BaMgN12 [F222] by DFT-r2SCAN → average distance from Mg to its 8 nearest neighbors 2.418 Å
Pb3SnF4Br4 [Cm, monoclinic], +1.6% uniaxial deformation along [010], cell otherwise fixed by DD-RSH-CAM+SOC → calculated bandgap 3.49 eV
PbHfO4 [Pmmm, orthorhombic], constrained to the HfSnO4 lattice by DFT-HSE06 → calculated smallest valence-to-conduction band gap at the same k-point 2.525 eV
Nb3Ta2Mo4 [P-3m1] by DFT-r2SCAN → calculated bandgap 0.00 eV
CaCuGaAl2 [I4mm] by WC → density of states N(E) averaged over approximately E_F ± 0.2 eV 0.346 states/eV per atom
La2PdCu [P4/mmm] by PET-OMat-S (machine-learned potential) → isotropic shear modulus μ (Hill approximation) 12.20 GPa, modulus of elasticity (Hill average) 34.22 GPa, C11 79.42 GPa, C12 48.07 GPa, C13 49.60 GPa, C33 71.19 GPa
K2Ag2ThS4 [C2/m], +1.6% uniaxial strain along [100], other dimensions held by DFT-PBEsol → calculated smallest valence-to-conduction band gap at the same k-point 1.436 eV
Pb4CdS5 [Immm, orthorhombic] by DFT (LDA) → volume per atom 23.9 Å³ per atom
Bi3In6Te2Se [C2/m, monoclinic] by DFT-HSE06 → calculated bandgap 0.00 eV
CaKSb [P4/nmm, tetragonal] by rVV10 → reciprocal of the direction-averaged inverse hole effective mass 2.330 m₀, isotropic shear modulus μ (Hill approximation) 9.35 GPa, modulus of elasticity (Hill average) 24.26 GPa, C11 38.96 GPa, C12 4.92 GPa
BaSrHf3Se8 [Cm] by MACE-MPA-0 (machine-learned potential) → lowest ω_opt(Γ) (< 0 if imaginary) 41.69 cm^-1
Mg7ZnSi4 [P-43m] by DFT-PBEsol → lowest ω_opt(Γ) (< 0 if imaginary) 100.7 cm^-1
In2LuAlSe2S4 [P1] by DFT-PBEsol → K_0 77 GPa
YAsS2 [Cm, monoclinic] by DFT-HSE06 → calculated smallest valence-to-conduction band gap at the same k-point 1.762 eV
cubic calcium metasilicate perovskite, +1.5% (110) biaxial strain by CHGNet 0.3.0+D3(BJ) (machine-learned potential) (remark: without LO-TO splitting) → highest optical phonon frequency at Γ 639 cm^-1
Sr3CaCl8 [Pm-3m] by TPSS → electron effective mass m* 0.56 m₀